FeO6Pb2W (space group No. 62) was studied in r2SCAN+U+rVV10, where its net spin moment equals 0.00 μ_B/atom. Ba3S4Zn (space group No. 11) was studied in DFT-r2SCAN, where its net spin moment equals 0.00 μ_B/atom. Bi2Dy (space group No. 64) was studied in DFT-r2SCAN, where its formation energy from the elements equals -0.65 eV atom⁻¹. Within DFT-r2SCAN, AsTeY (space group No. 62) is found to have a formation energy from the elements of -1.36 eV atom⁻¹. Within DFT-HSE06, Ag3Bi2Rb3 (space group No. 166) is found to have a calculated minimum vertical gap between the valence and conduction bands of 1.80 eV. BaO6Te2 (space group No. 63) was studied in DFT-r2SCAN, where its atomic volume equals 14.7 Å³ per atom. Li4O4Si (space group No. 218) was studied in PBE0, where its atomic volume equals 8.9 Å³ per atom. CeCuSe2 (space group P21/c) was studied in DFT-r2SCAN, where its net spin moment equals 0.25 μ_B/atom. Within r2SCAN+U, Fe2O6Zn3 (space group No. 160) is found to have a maximum atomic magnetic moment μ_max of 4.06 μB, a spontaneous magnetization of 0.00 T and an E(lowest non-FM order) − E(FM) of -140 meV per magnetic atom. Ac2AlSn (space group No. 225) was studied in DFT-r2SCAN, where its formation energy from the elements equals -0.44 eV atom⁻¹. rhombohedral AgSbTe2 was studied in DFT-r2SCAN, where its net spin moment equals 0.00 μ_B/atom. CMnSiTh (space group No. 129) was studied in DFT-r2SCAN, where its atomic volume equals 16.5 Å³ per atom. ordered Rb0.5K0.5Na2P (space group No. 123) was studied in DFT-r2SCAN, where its net spin moment equals 0.00 μ_B/atom. Within r2SCAN+rVV10, IrNa2O4 (space group No. 15) is found to have a maximum atomic magnetic moment μ_max of 0.90 μB, a spontaneous magnetization of 0.00 T and an E(lowest non-FM order) − E(FM) of -167 meV per magnetic atom. F7NiRh (space group No. 74) was studied in DFT-HSE06, where its HSE06 band gap equals 0.57 eV. Lu2NbO5(OH) (space group Cc) was studied in GW (G0W0@r2SCAN), where its calculated electronic band gap equals 5.30 eV.